DFT results

Ra₃BaO₄ in Cmmm, orthorhombic by HISS+SOC => bulk modulus 75 GPa
Ti₄FeNi in P4/mmm, tetragonal by GGA-PBEsol => bulk modulus 160 GPa
Tl₄O₄Cl₂IBr in Fmm2, orthorhombic by SevenNet-0+D3(BJ) (machine-learned potential) => bulk modulus 27 GPa
Zr₂Ru₃In in P4/mmm, tetragonal by GGA-PBEsol => bulk modulus 194 GPa